First-principles data

| compound | symmetry | method | colour CIELAB (L*) | colour CIELAB (a*) | colour CIELAB (b*) | colour CIELAB (C*) |
|---|---|---|---|---|---|---|
| TmPt2Sn | P6_3/mmc | r²SCAN | 73 | 6 | 15 | 16 |